compound	symmetry	system	method	remark	magnetic moment per atom [μB/atom]
monoclinic Sc2Fe2CSn2	C2/m, No. 12	(010) slab, 6.7 Å thick	r2SCAN	-	0.63
rhombohedral PdNi3	R-3m, No. 166	(10-10) slab, 5.2 Å thick	r2SCAN	-	0.73
trigonal CsYMnBr6	P312, No. 149	(11-20) slab, 14.0 Å thick	LDA	-	0.56
Pd2AgCu3	-	(101)-cut slab, approximately 8 Å thick, {310} in cubic notation, with nickel replacing the outermost copper	r2SCAN	-	0.13
YMnVSi2	I-4m2	(100) surface, 3.8 Å film	PBEsol	doubtful	0.05
rock-salt chromium nitride	Fm-3m, No. 225	(001) slab, 6.1 Å thick	PBEsol	not the ground state	0.90
MnFe2PdNi2	-	(110)-cut slab, thickness ≈ 7 Å, Pt substituted for the outermost Mn	mBEEF	-	1.68
FeCo4Ni8	C2/m	(001) surface, 10.1 Å film	LDA	-	1.14
ErAgTe2	P-421m	-	PBEsol+D3(BJ)+U+SOC	-	0.72
Pd4Ni	I4/mmm	(001) surface, 9.3 Å film	vdW-DF-cx	-	0.32
RbRuF6	R-3m	(11-20) surface, 7.8 Å film	HSE06	-	0.38
CoCu2Al3	P3m1	(11-20) surface, 4.1 Å film	r²SCAN+rVV10	doubtful	0.28
hexagonal EuHg3	P63/mmc, No. 194	-	MGGAC	not the ground state	1.83
tetragonal Fe5PtPdNi3	P4mm, No. 99	(110) slab, 5.5 Å thick	r2SCAN	-	1.81
hexagonal PdNi5	P-6m2, No. 187	(11-20) slab, 7.6 Å thick	HSE06	-	0.77
monoclinic YFeF6	C2/m, No. 12	(100) slab, 5.2 Å thick	HISS	-	0.62
tetragonal Rb2VF2Br4	I4/mmm, No. 139	-	r2SCAN	-	0.11
hexagonal LaScNi4	P6/mmm, No. 191	-	vdW-DF-cx	-	0.10
monoclinic iron(II) fluoride (FeF2)	C2/m, No. 12	(110) slab, 12.0 Å thick	HISS	not the ground state	1.33
IrCo	-	(010)-cut slab, t_film ≈ 8 Å, surface ∥ parent {0001}_hex, Pt replacing the outermost Co	BEEF-vdW	-	0.45
monoclinic VSn2S5Se	Cm, No. 8	two-dimensional structure, 2-layer stack	HSE06+D3(BJ)	-	0.11
orthorhombic Pu2Pt	Pnma, No. 62	(001) slab, 9.2 Å thick	optPBE-vdW	-	3.87
orthorhombic GdTiO3	-	(001) slab, 8.0 Å thick	r2SCAN	doubtful: the cells may be in different spin or electronic states, so their differences needn't come from the stated change	1.48
rhombohedral Ba2RhNi	R3m, No. 160	(11-20) slab, 6.4 Å thick	PBEsol	doubtful	0.03